Within PET-MAD-S 1.6 (machine-learned potential), tetragonal TiIrRhAl (space group I-4m2, no. 119) is found to have a volume of 14 Å³ per atom.
Within LDA, monoclinic ordered Sn0.25Ge0.75S0.5Te0.25Se0.25 (space group Cm, no. 8) (at 0.5 GPa) (remark: doubtful: the gap is so narrow that the bands may be crossed or inverted) is found to have a calculated band gap of 0.1 eV.
tetragonal Ti3Pt4Bi4 (space group I-42m, no. 121) (-2% biaxial strain in the (100) plane) was studied in HSE06, where its lattice constant c equals 12.10 Å, its density equals 12.00 g/cm³, its mean distance to the nearest neighbour equals 2.648 Å, its shortest distance from Pt to its first shell of neighbours equals 2.582 Å, its longest distance from Pt to its first shell of neighbours equals 2.762 Å and its strain normal to the (100) plane equals 2.512 %.
monoclinic Si8Ge3C3Sn2 (space group Pm, no. 6) (at 4.5 GPa) was studied in SCAN+rVV10, where its density of states within about 0.4 eV of the Fermi level equals 0.103 states/eV per atom.
Within HSE06, MgAg2GeSe4 (space group I-42m) is found to have a volume of 26 Å³ per atom.
orthorhombic LiAgNaTaTe4 (space group P222, no. 16) was studied in LDA, where its calculated smallest direct gap equals 1.562 eV.
Within PBEsol, rhombohedral Pb3ZnTe4 (space group R-3m, no. 166) is found to have a shear modulus (Hill average) of 10.42 GPa, a Young's modulus (Hill average) of 29.16 GPa, an elastic constant C11 of 57.63 GPa, an elastic constant C12 of 45.34 GPa, an elastic constant C13 of 39.49 GPa and an elastic constant C33 of 69.68 GPa.
trigonal Al4N2AsSb (space group P3m1, no. 156) (at 10 GPa) was studied in PBEsol, where its lattice constant a equals 3.061 Å, its lattice constant c equals 14.26 Å, its density equals 4.776 g/cm³, its mean distance to the nearest neighbour equals 2.123 Å, its shortest distance from N to its first shell of neighbours equals 1.849 Å and its longest distance from N to its first shell of neighbours equals 1.914 Å.
Within PET-OMAD-S (machine-learned potential), tetragonal SrAuAl2Ge (space group I4mm, no. 107) (remark: without LO-TO splitting) is found to have a highest zone-center phonon frequency of 286 cm⁻¹.
Within r²SCAN+SOC, Hf5S4 (space group I4/m) (remark: doubtful) is found to have a density of states within about 0.2 eV of the Fermi level of 0.434 states/eV per atom.
rhombohedral ZnH12TeO9 (space group R3, no. 146) was studied in PBEsol, where its shear modulus (Hill average) equals 17.40 GPa, its Young's modulus (Hill average) equals 45.96 GPa, its elastic constant C11 equals 89.36 GPa, its elastic constant C12 equals 45.36 GPa and its elastic constant C13 equals 17.24 GPa.
Within SevenNet-0 (machine-learned potential), tetragonal LiSr2AuO4 (space group P4/mmm, no. 123) (-2% biaxial strain in the (001) plane) is found to have a volume of 14 Å³ per atom.
tetragonal USeAs (space group P4/nmm, no. 129) was studied in PBEsol, where its density of states within about 0.2 eV of the Fermi level equals 1.948 states/eV per atom, its spin polarisation near the Fermi level equals 82.40 % and its largest spin moment on one atom equals 1.975 μB. As measured, it has an ordered moment of 1.36 μB (for U, neutron diffraction).
monoclinic Co2PdPt2 (space group C2/m, no. 12) was studied in PBEsol, where its mean distance from the Pt site to its 12 nearest neighbours equals 2.680 Å.
Within PBEsol, tetragonal CsHBr2 (space group I4/mcm, no. 140) (+2.25% shear strain between [110] and [001]) is found to have a mean electron effective mass of 0.35 electron masses.
monoclinic CCl3F3Ge (space group C2/m, no. 12) (on the lattice of CCl3F3Si) was studied in r²SCAN+D3(BJ) (remark: doubtful), where its hole mass (harmonic mean over directions) equals 3.474 m_e.